{"compound": "triclinic Hf2Ag3F14", "space_group": "P-1", "method": "r²SCAN", "bulk modulus divided by modulus of rigidity": 1.83, "speed of longitudinal sound waves [km s⁻¹]": 3.41, "transverse speed of sound [km s⁻¹]": 1.92, "average sound speed v_avg [km s⁻¹]": 2.13, "Debye temperature [K]": 259, "minimum phonon thermal conductivity [W m-1 K-1]": 0.67}
{"compound": "tetragonal Tb4Na5Si4O16F", "space_group": "I-4", "method": "r²SCAN", "C11 [GPa]": 182, "C12 [GPa]": 86.2, "C13 [GPa]": 76.1, "C33 [GPa]": 215, "C44 [GPa]": 55.6, "C66 [GPa]": 48.5}